DFT results

iridium yttrium bismuth oxide (Ir4YBiO12) [C2/m, #12] by MACE-MPA-0 (machine-learned potential) → E_f -1.34 eV atom⁻¹
PbCsI2Br [Cmc2_1, #36] by GGA-PBEsol → E_f -1.26 eV atom⁻¹
intermetallic TiAgAuGa [P4/nmm, #129] by HSE → E_f -0.17 eV atom⁻¹
BaCa3Zn4Sn4 [C2/m] by optB88-vdW (remark: doubtful: it includes the strain energy of another functional's geometry) → E_f -0.53 eV atom⁻¹
Nb2CSe2 [R-3m, #166] by HSE06+D3(BJ) (remark: doubtful: it includes the strain energy of another functional's geometry) → E_f -0.92 eV atom⁻¹
CaLa3Te4 [P63/mmc] by HSE → E_f -1.77 eV atom⁻¹
Ag2Ge4As5P [P1, #1] by SevenNet-0 (machine-learned potential) → E_f -0.01 eV atom⁻¹
Sn6AsP2Se6 [C2/m] by rev-vdW-DF2 → E_f -0.24 eV atom⁻¹
PtCu2Al [I-4m2] by HSE (remark: doubtful: it includes the strain energy of another functional's geometry) → E_f -0.56 eV atom⁻¹
NbNi2 [I4/mmm] by HSE (remark: doubtful: it includes the strain energy of another functional's geometry) → E_f -0.22 eV atom⁻¹
copper rhenium cobalt silicide (Cu2ReCo3Si3) [Amm2, #38] by MACE-MPA-0 (machine-learned potential) (remark: doubtful: it relaxed to a cell whose proportions differ from the given one's by over 8%) → E_f -0.22 eV atom⁻¹
Ta2PdAl3 [P63/mmc] by MS-PBEl (remark: doubtful: it includes the strain energy of another functional's geometry) → E_f -0.55 eV atom⁻¹